DFT results

We ran r2SCAN, with independent particles on rhombohedral Sb8Se3 (R-3m, no. 166) (gap: HSE06, wavelength: 248, period: 100, width: 30, height: 150) and found that its refractive index n of the film at 248 nm is 0.92 and its thin-film extinction coefficient (k) at λ = 248 nm is 2.31.
When triclinic Li5Cu2Ni3O10 (P-1, no. 2) (gap: HSE06, wavelength: 248, period: 100, width: 30, height: 225) is calculated with r2SCAN with the gap of HSE06, with independent particles, the refractive index n of the film at 248 nm is 2.30 and the thin-film extinction coefficient (k) at λ = 248 nm is 1.66.
We ran r2SCAN+U with the gap of HSE06, with independent particles on monoclinic Cu2Mg(PO4)2 (P21/c, no. 14) (gap: HSE06, wavelength: 248, period: 100, width: 30, height: 150) and found that its refractive index n of the film at 248 nm is 1.75 and its thin-film extinction coefficient (k) at λ = 248 nm is 0.29.
We ran r2SCAN with the gap of VASP's r2SCAN, with independent particles on orthorhombic perovskite CaCrO3 (gap: own, wavelength: 248, period: 100, width: 30, height: 150) and found that its refractive index n of the film at 248 nm is 1.95 and its thin-film extinction coefficient (k) at λ = 248 nm is 1.47.
We ran r2SCAN, with independent particles on monoclinic Ba2Ir3O8 (C2/m, no. 12) (gap: own, wavelength: 248, period: 100, width: 30, height: 150) and found that its refractive index n of the film at 248 nm is 2.49 and its thin-film extinction coefficient (k) at λ = 248 nm is 0.53.
When orthorhombic NiTeO3 (nickel tellurite) (Pnma, no. 62) (gap: G0W0, wavelength: 248, period: 100, width: 30, height: 150) is calculated with r2SCAN+U with the gap of VASP's G₀W₀@r2SCAN, with independent particles, the refractive index n of the film at 248 nm is 2.90 and the thin-film extinction coefficient (k) at λ = 248 nm is 0.34.